Simulation summary

formula	space group	functional	result
Li3NbO4	I4/mmm	r2SCAN with spin–orbit coupling	valence spin splitting 0.00 meV; valence spin splitting coefficient α 0.00 eV Å; conduction spin splitting 0.00 meV; conduction spin splitting coefficient α 0.00 eV Å
silver(I) phosphate	#121	r2SCAN with spin–orbit coupling	valence spin splitting 38 meV; conduction spin splitting 0.00 meV